CuBC4N4 (P-43m, cubic)
functional: r2SCAN
total magnetic moment per atom: 0.00 μB/atom

Fe3GaSi2 (P212121)
functional: r2SCAN
total magnetic moment per atom: 0.74 μB/atom

LaCu2Sn2 (P4/nmm, tetragonal)
functional: r2SCAN
total magnetic moment per atom: 0.00 μB/atom

CsZn4P3 (P4/mmm, tetragonal)
functional: LAK
total magnetic moment per atom: 0.00 μB/atom

Ca4NiZn3 (Pmm2, orthorhombic)
functional: r2SCAN
total magnetic moment per atom: 0.00 μB/atom

TiRhAs (Pnma, orthorhombic)
functional: r²SCAN+rVV10
total magnetic moment per atom: 0.00 μB/atom

In3GaSb4 (I-42m)
functional: r²SCAN+rVV10
total magnetic moment per atom: 0.00 μB/atom

PdZrF6 (Fm-3m)
functional: HSE06
remark: the magnetic order is undecided
total magnetic moment per atom: 0.00 μB/atom